gas-phase dissociative ionization e⁻ + CrO2H(NMe2) → CrO2(NMe2)⁺ + H + 2 e⁻ by B2GP-PLYP-D3(BJ)//ωB97X-D3(BJ) (remark: not checked against measurements; the double hybrid and the other functionals disagree) => thermochemical threshold energy at 0 K 14.31 eV
gas-phase dissociative electron attachment e⁻ + ScCl2(OSiMe3) → ScCl(OSiMe3) + Cl⁻ by PBE0-D3(BJ)//ωB97X-D3(BJ) (remark: not checked against measurements) => thermochemical threshold energy at 0 K 1.69 eV
gas-phase reaction e⁻ + Sc(i-C3H7)Cl$_{2}$ → ScCl$_{2}$⁻ + i-C3H7⁺ + e⁻ by CCSD(T)//ωB97X-D3(BJ) (remark: not checked against measurements; spin-contaminated) => thermochemical threshold energy at 0 K 8.74 eV